Computed values

Compound  Symmetry  Case  Functional  Remark  Result
otherwise H-passivated (110) surface of Si  -  band of the Si-H stretch of SiH bonded to three Si (2 modes per cell) beside the reacting site before the step Ge2H6(g) → GeH3* + GeH3* (at two bonded surface atoms (bare Si and bare Ge)), supercell cross-section 1.3 nm²  rev-vdW-DF2  -  harmonic wavenumber (intensity-weighted mean) 2064 cm-1
(101)-oriented alpha-cristobalite SiO2 with 4.9 Q3 Si-OH surface sites per nm²  -  loss peak (mostly the antisymmetric C-H stretch of CH3 bonded to Si) in the infrared difference spectrum (after less before, reacting groups only, field normal to the surface, 20 cm-1 line width) of the step O-SiMe3* + InMe3 → O-InMe2* + SiMe4 (earlier: SiMe3(NMe2) binds at O-H and loses NMe2 as HNMe2), supercell cross-section 1.6 nm²  r2SCAN+rVV10  such values missed their lab check in r2SCAN+rVV10; the product may have lower forms  harmonic wavenumber 3097 cm-1
rutile GeO2  P42/mnm  N on O's site next to N on O's site, charge -1, C1 symmetry, local vibrational mode: the 2nd highest of 2, mainly a stretch of Ge-N  PBEsol at r2SCAN's lattice  its lab check passed, but had no case like this; may lie within the host's longitudinal optical band  harmonic wavenumber 894 cm-1
wurtzite GaN  -  F_i-Ca_Ga associate, charge -2, Cs symmetry, local vibrational mode: the 2nd highest of 8 found about its light atoms, mostly of atoms other than the defect's F  RPBE at r2SCAN's lattice  further local modes may be missing  harmonic wavenumber 785 cm-1
hexagonal La2O3  P-3m1, #164  O_i-Ge_La associate, charge -1, C1 but nearly Cs symmetry, local vibrational mode: the 3rd highest of 5, mostly of atoms other than the defect's O  DFT (r2SCAN)  its lab check passed, but had no case like this; the structure may be metastable in r2SCAN; the structure changed as it relaxed  harmonic wavenumber 652 cm-1
MgO  Fm-3m, #225  N_O-N_O associate, charge +2, D2h symmetry, local vibrational mode: the highest of 2, mainly a stretch of N-N  RPBE at r2SCAN's lattice  its lab check passed, but had no case like this  harmonic wavenumber 1260 cm-1
4H-SiC  -  B_Si-B_Si associate, 4H polytype, charge -1, C1 symmetry, local vibrational mode: the 5th highest of 5, mostly of atoms other than the defect's B and B, in a phonon gap  DFT (r2SCAN)  its lab check passed, but had no case like this  harmonic wavenumber 652 cm-1; harmonic wavenumber (¹⁰B in place of ¹¹B at both of the defect's B) 655 cm-1; harmonic wavenumber (¹³C in place of ¹²C at a C 1.81 Å from the defect's B) 646 cm-1
adsorbate-free Mo(110)  -  band of the umbrella of CH3 bonded to Ga and Mo (one mode per cell) at the reacting site after the step GaMe3 → GaMe2* + Me*, supercell cross-section 1.1 nm²  DFT (PBEsol)  such values missed their lab check in r2SCAN+rVV10; the product may have lower forms  harmonic wavenumber 1159 cm-1
m-HfO2(-111) surface without adsorbates  -  band of the Hf-F stretch of F bonded to Hf and Mo (mixed with the Mo-F stretch of F bonded to Hf and Mo; the 2nd highest in wavenumber of 3 such; one mode per cell) at the reacting site after the step MoF6 → MoF5* + F*, supercell cross-section 1.3 nm²  r2SCAN+rVV10  such values missed their lab check in r2SCAN+rVV10; other bonds also changed, which the equation doesn't show; the product may have lower forms  harmonic wavenumber 466 cm-1
adsorbate-free Ir(111)  -  loss peak (mostly the symmetric C-H stretch of CH3 bonded to Al) in the infrared difference spectrum (after less before, reacting groups only, field normal to the surface, 20 cm-1 line width) of the step Cl* + AlMe2* → AlMe2Cl (earlier: AlMe2Cl monomer dissociates at its bond to Cl), supercell cross-section 1.0 nm²  r2SCAN+rVV10  such values missed their lab check in r2SCAN+rVV10; the product may have lower forms  harmonic wavenumber 3006 cm-1
SH/H-terminated Ge(100)-(2×1) (one of each per dimer, all SH on the same side of the dimer row)  -  band of the Ge-S stretch of S bonded to Ge and Hf (mixed with the Hf-S stretch of S bonded to Ge and Hf; one mode per cell) at the reacting site after the step S-H* + HfCl4 → S-HfCl3* + HCl, supercell cross-section 1.3 nm²  rev-vdW-DF2  the product may have lower forms  harmonic wavenumber 355 cm-1
β-Si3N4(0001) surface terminated with 6.0 NH2 and 6.0 NH per nm²  -  band of the antisymmetric N-H stretch of weakly hydrogen-bonded NH2 bonded to Si (one mode per cell) at the reacting site before the step N-H* + B2H6 → N-B2H5* + H2, supercell cross-section 1.5 nm²  r2SCAN+rVV10  such values missed their lab check in r2SCAN+rVV10  harmonic wavenumber 3601 cm-1; harmonic wavenumber with D in place of H 2654 cm-1
adsorbate-free Cu(110)  -  band of the rock of CH3 bonded to Si (mixed with the antisymmetric Si-C stretch of CH3 bonded to Si; the lower in wavenumber of 2 such; 4 modes per cell) at the reacting site after the step SiMe3(NMe2) → SiMe3* + NMe2*, supercell cross-section 1.1 nm²  r2SCAN+rVV10  such values missed their lab check in r2SCAN+rVV10; the product may have lower forms  harmonic wavenumber (intensity-weighted mean) 700 cm-1; harmonic wavenumber with D in place of H 578 cm-1
Ru(0001) + 1/4 ML O (hcp hollows, 2×2)  -  band of the wag of CH2 bonded to C and Ru (mixed with the bend of CH bonded to two C and Pt; one mode per cell) at the reacting site after the step Pt(MeCp)Me3 → C9H15Pt* + H* (Pt(MeCp)Me3 dissociates at a C-H bond of the ring's methyl), supercell cross-section 1.0 nm²  rev-vdW-DF2  such values missed their lab check in r2SCAN+rVV10; the product may have lower forms  harmonic wavenumber 1049 cm-1
adsorbate-free Rh(111)  -  band of the in-plane vibration of H bonded to three Rh (the lower in wavenumber of 2 such; one mode per cell) at the reacting site after the step N2H4 → NHNH2* + H* (N2H4 dissociates at a bond to H), supercell cross-section 1.0 nm²  rev-vdW-DF2  such values missed their lab check in r2SCAN+rVV10; the product may have lower forms  harmonic wavenumber 730 cm-1
zinc-blende GaSb  F-43m, #216  H_i-Ga_Sb associate, charge -1, Cs but nearly C3v symmetry, local vibrational mode: the 4th highest of 5, mostly of atoms other than the defect's H  DFT (r2SCAN)  -  harmonic wavenumber 271 cm-1
amorphous InGaZnO4 slab bearing 6.9 OH per square nanometer of surface  -  band of the bend of OH bonded to Ga (one mode per cell) at the reacting site before the step O-H* + O-Si(SiCl3)Cl2* → (O)2Si(SiCl3)Cl* + HCl (earlier: Si2Cl6 binds at O-H and loses Cl as HCl; SiCl3 = trichlorosilyl), supercell cross-section 1.2 nm²  rev-vdW-DF2  such values missed their lab check in r2SCAN+rVV10; one small patch, and a learned potential made the glass  harmonic wavenumber 848 cm-1
dimerized 2×1 (100) surface of Si0.5Ge0.5 with one hydrogen atom chemisorbed on each dimer atom  -  band of the antisymmetric Hf-N stretch of N bonded to two C and Hf (mixed with the rock of CH3 bonded to C; one mode per cell) at the reacting site after the step Si-H* + Hf(NEtMe)4 → Si-Hf(NEtMe)3* + HNEtMe, supercell cross-section 1.2 nm²  DFT (PBEsol)  one random arrangement of the alloy; the product may have lower forms  harmonic wavenumber 568 cm-1
rutile TiO2  -  H_i-V_Ti associate, charge -3, Cs symmetry, local vibrational mode: the 2nd highest of 2, a bend or wag of H across its bond to O  DFT (r2SCAN)  the perfect host has unstable modes in r2SCAN  harmonic wavenumber 988 cm-1; harmonic wavenumber (¹⁸O in place of ¹⁶O at an O 0.97 Å from the defect's H) 984 cm-1
adsorbate-free Al(111)  -  band of the skeletal bend at C bonded to Mo and O (mixed with the skeletal bend at Mo bonded to three Al and five C; the 3rd highest in wavenumber of 4 such; 2 modes per cell) at the reacting site after the step Mo(CO)6 → Mo(CO)5* + CO*, supercell cross-section 1.1 nm²  rev-vdW-DF2  such values missed their lab check in r2SCAN+rVV10; the product may have lower forms  harmonic wavenumber (intensity-weighted mean) 364 cm-1
hydroxylated α-Al2O3(0001) with a bridging OH density of 15.3 nm⁻²  -  band of the rock of CH3 bonded to Al (the 2nd highest in wavenumber of 3 such; 4 modes per cell) at the reacting site after the step O-SiMe3* + Al2Me6 → O-Al2Me5* + SiMe4 (earlier: SiMe3(NMe2) binds at O-H and loses NMe2 as HNMe2), supercell cross-section 1.4 nm²  r2SCAN+rVV10  such values missed their lab check in r2SCAN+rVV10; the product may have lower forms  harmonic wavenumber (intensity-weighted mean) 732 cm-1; harmonic wavenumber with D in place of H 629 cm-1
wurtzite ZnO  P63mc  Ag on Zn's site next to Si on Zn's site, charge +1, C1 symmetry, local vibrational mode: the 2nd highest of 5  RPBE at r2SCAN's lattice  its lab check passed, but had no case like this  harmonic wavenumber 821 cm-1
CuAu-I ordered In0.5Ga0.5As  P-4m2, #115  Si_In, In and Ga in alternate (001) planes (the real alloy is mostly random), charge +1, D2d symmetry, local vibrational mode: the 2nd highest of 2, 2-fold degenerate  DFT (r2SCAN)  -  harmonic wavenumber 352 cm-1; harmonic wavenumber (64-site cell, one k-point) 352 cm-1; harmonic wavenumber (³⁰Si in place of ²⁸Si at the defect's Si) 342 cm-1
AlN(10-10) fully covered with Al–NH2 and N–H groups (one adsorbate per top-layer Al or N)  -  band of the Al-N stretch of NH2 bonded to Al (one mode per cell), supercell cross-section 0.9 nm²  rev-vdW-DF2  -  harmonic wavenumber 746 cm-1